Calculations on Gd2YNiPt2Sn3 in Amm2 with r²SCAN yield a mean atoms-in-molecules (AIM) basin volume for Gd of 17.1 Å^3, a mean atoms-in-molecules (AIM) basin volume for Y of 15.1 Å^3, a mean atoms-in-molecules (AIM) basin volume for Ni of 16.3 Å^3, a mean atoms-in-molecules (AIM) basin volume for Pt of 27.4 Å^3 and a mean atoms-in-molecules (AIM) basin volume for Sn of 23.6 Å^3. Calculations on the samarium chromium boride SmCrB4 in Pbam with r²SCAN yield a cell volume per atom of 10.2 Å³/atom. With r2SCAN+U shifted to the HSE06 gap, we obtain for the bismuth chromium tin oxide BiCrSnO6 in P42nm a RI at 589 nm (polarization ⊥ c) of 2.30 and a refractive index nc at 589 nm of 2.45. With r²SCAN, we obtain for Ti3GeCN in P-3m1 a hyperbolic bandwidth of 0.00 eV and an absorptive part ε2 of the interband dielectric function averaged from 800 to 2500 nm of 47. Calculations on Pt3Zn3Ga in R-3m with r²SCAN yield a 4p orbital population per Ga atom (occupied states) of 2.6 and a DOS-weighted average of E − EF over occupied Ga 4p states of -4.49 eV. Calculations on the Nb-W compound NbW2 in P-3m1 with r²SCAN yield a reflectance (λ = 450 nm) of 53 %, a reflectance (λ = 550 nm) of 55 %, a reflectance (λ = 633 nm) of 59 % and a reflectance (λ = 650 nm) of 60 %. With r²SCAN, we obtain for the Sc-Pt compound Sc5Pt2 in Ibam a CIELAB lightness L* of 73, a CIELAB red-green coordinate a* of 4, a b* coordinate in CIELAB colour space of 6 and a chroma (C*ab) of 7. Calculations on the uranium technetium sulfide UTcS3 in Pnma with r²SCAN yield a plasma energy of 0.97 eV, a Fermi-surface rms average of vF of 1.22 ×10⁵ m/s, a ρλ of 68.1 ×10⁻¹⁶ Ω m², a minimum plasma frequency of 0.96 eV, a largest intraband plasma frequency of 0.97 eV and a ρ × λ (best axis) of 65.3 ×10⁻¹⁶ Ω m². With r2SCAN+rVV10, we obtain for the silver magnesium aluminum telluride AgMg2AlTe4 in I-42m an electron mass m* in the basal (ab) plane of 0.18 m_e and an electron effective mass along the c axis of 0.20 m_e. With r²SCAN, we obtain for NaNbS2 in P63/mmc an effective hole mass parallel to the ab plane of 0.76 m_e and a m*h,∥c of 0.52 m_e. Calculations on Ti8V2Ir in C2/m with r²SCAN yield a DOS at EF with SOC of 0.78 per eV per atom and a cohesive energy including spin-orbit coupling of 5.03 eV atom⁻¹. With r²SCAN, we obtain for the Hf-Fe-Al compound HfFeAl in Imma a 44 component of the elastic stiffness tensor in Voigt notation of 102 GPa, a 55 component of the elastic stiffness tensor in Voigt notation of 92.8 GPa and a 66 component of the elastic stiffness tensor in Voigt notation of 88.1 GPa. Calculations on the scandium ruthenium antimonide Sc4RuSb in P21/m with r²SCAN yield a minimum scandium–ruthenium bond distance d_min of 2.65 Å and a minimum scandium–antimony bond distance d_min of 2.93 Å. With r²SCAN, we obtain for the Mg-Cu-Zn compound MgCu2Zn6 in Immm an optical absorption per unit volume of a small spherical particle in water between 400 and 700 nm of 10 μm²/μm³ and an optical absorption per unit volume of a small spherical particle in water between 700 and 1350 nm of 3.0 μm²/μm³. Calculations on BaTiS4 in C2/c with r2SCAN+rVV10 yield a first-neighbor distance r(S–S) of 2.07 Å, a minimum titanium–sulfur bond distance d_min of 2.23 Å and a minimum barium–sulfur bond distance d_min of 3.13 Å. Calculations on antimony-121 Mössbauer spectra of magnesium vanadium rhodium antimonide MgV2Rh3Sb3 in Cc with r²SCAN yield a mean isomer shift δ with respect to InSb of 2.44 mm/s. With r2SCAN+rVV10, we obtain for the rubidium europium iodide RbEuI3 in Cmcm a magnetization of 0.38 T. With r²SCAN, we obtain for the Ca-Y-Ag compound CaY5Ag4 in P4/mmm a formation enthalpy of -0.22 eV atom⁻¹. Calculations on SrMn4F12 in Im-3m with r2SCAN+U yield a magnetization of 0.82 T and a spin polarization at the Fermi level of 100 %. With HSE06, we obtain for the promethium silver chromium oxide PmAgCr2O8 in I-4m2 (remark: 4f levels left out) a theoretical lowest direct bandgap of 2.63 eV. Calculations on PbMnO(BO3) in Pnma with r2SCAN+U yield an electron effective mass along the c axis of 1.2 m_e, a me* along b of 1.3 m_e and a me*[100] of 1.4 m_e. With r²SCAN, we obtain for the Zr-Zn compound Zr3Zn2 in P42/mnm a mean Bader effective charge QB of Zr of 0.87 e and a mean Bader effective charge QB of Zn of -1.30 e. Calculations on NaClO4·2H2O in P-1 with HSE06 yield a theoretical energy band gap of 7.58 eV. Calculations on the sodium vanadium oxide NaV2O4 in C2/c with r2SCAN+U yield a hydrostatic pressure coefficient of the energy gap of 4.2 meV/GPa, a theoretical V(dE_g/dV) of -0.27 eV, a theoretical change in the smallest direct energy gap per unit volumetric strain of -0.37 eV, a logarithmic derivative of the magnetic moment with respect to volume of 0.12 and a bulk modulus B of 65.1 GPa. Calculations on MgFe4(PO4)4 in P-1 with r2SCAN+U shifted to the HSE06 gap yield a theoretical energy difference ΔE (absorption onset minus band gap) of 1.11 eV, an E_onset (direct absorption, α = 10/μm) of 3.79 eV, a direct-transition absorption coefficient α(589 nm) of 0.039 per μm and an ideal solar cell efficiency for a 0.5 μm thick absorber with direct absorption only of 4.5 %. With r2SCAN+U, we obtain for the cesium sodium plutonium bromide Cs2NaPuBr5 in Cmc21 a minimum sodium–bromine bond distance d_min of 2.76 Å, a minimum plutonium–bromine bond distance d_min of 3.05 Å and a minimum cesium–bromine bond distance d_min of 3.51 Å. Calculations on PbPdTeO6 in P-31c with r²SCAN yield a lead electric field gradient (Vzz) of -14.2 ×10²¹ V/m², an asymmetry parameter η of the Pb EFG tensor of 0.00, a tellurium electric field gradient (Vzz) of 5.54 ×10²¹ V/m², an asymmetry parameter η of the Te EFG tensor of 0.00, an oxygen electric field gradient (Vzz) of -13.5 ×10²¹ V/m² and an asymmetry parameter η of the O EFG tensor of 0.43. With r2SCAN+rVV10, we obtain for the barium gadolinium gold telluride BaGdAuTe3 in Cmcm a size of the spin moment per gadolinium atom with spin-orbit interaction included of 6.99 Bohr magnetons. Calculations on the titanium palladium carbide Ti3PdC in Imma with r²SCAN yield an absorptive part ε2 of the interband dielectric function averaged from 800 to 2500 nm of 31. Calculations on SrPdSbO6 in P312 with r²SCAN (remark: metallic, and in good metals electrons carry most of the heat) yield a Pugh's ductility index (B/G) of 2.74, a compressional wave velocity of 5.30 km s⁻¹, a S-wave velocity VS of 2.63 km s⁻¹, an average sound velocity of 2.95 km s⁻¹, a characteristic Debye temperature Θ of 362 K and a minimum lattice thermal conductivity of 1.0 W/(m·K). Calculations on columbite-type NiV2O6 with r2SCAN+U yield a me* of 3.70 m_e. With r2SCAN+U+rVV10, we obtain for Fr4MnSb2Cl12 in R-3m a mean atoms-in-molecules (AIM) basin volume for Fr of 41.4 Å^3, a mean atoms-in-molecules (AIM) basin volume for Mn of 11.1 Å^3, a mean atoms-in-molecules (AIM) basin volume for Sb of 18.6 Å^3 and a mean atoms-in-molecules (AIM) basin volume for Cl of 31.9 Å^3.